DFT results

HBr-covered 4H-SiC(11-20) (7.5 HBr per nm², starting from the bare surface) (surface area of 1.07 nm² per cell) was studied in r²SCAN+rVV10 (remark: from a provisional projection), where its mean ICOHP in the starting surface of the carbon–silicon back bonds that remain intact, surface C subsequently bonded to 1 added H equals -8.61 eV and its ⟨ICOHP⟩ of intact C–Si backbonds, after modification, surface C with 1 added H equals -7.40 eV.